Q: What does DFT-HSE06 give for FrTlIBr (P2/m)?
A: The formation energy is -1.3 eV per atom.

Task: estimate the BLYP result for KYSe₂ (P3̄m1).
Answer: formation energy -1.9 eV per atom

Task: estimate the vdW-DF-cx result for TlSe-type In₀.₅Ga₀.₅Se (I4/mcm).
Answer: formation energy -0.5 eV per atom

Q: What does rMS-RPBEl give for GaAl₅N₄P₂ (P3m1)?
A: The formation energy is -0.7 eV per atom.

Q: What does DFT (LDA) give for PdSe5 (P2/m)?
A: The formation energy is -0.2 eV per atom.

Q: What does DFT (LDA) give for YAlN₂ (P3m1) (remark: doubtful: it includes the strain energy of another functional's geometry)?
A: The formation energy is -1.5 eV per atom.

Task: estimate the DFT (LDA) result for CsKSbH (P3m1).
Answer: formation energy -0.5 eV per atom

Q: What does DFT-r2SCAN give for ScHf₅ (P6̄2m)?
A: The formation energy is 0.0 eV per atom.

Q: What does DFT (LDA) give for Ti₂Pt₂AlSb (I4̄2d)?
A: The formation energy is -0.9 eV per atom.

Q: What does PET-OMAD-S (machine-learned potential) give for Cd4Hg2S3Te2Se (Cm)?
A: The formation energy is -0.4 eV per atom.

Task: estimate the DFT-r2SCAN result for TiTeHI (R3m) (remark: doubtful: it includes the strain energy of another functional's geometry).
Answer: formation energy -0.7 eV per atom

Task: estimate the DFT (LDA) result for CaCuRuGe₂ (I4̄m2).
Answer: formation energy -0.4 eV per atom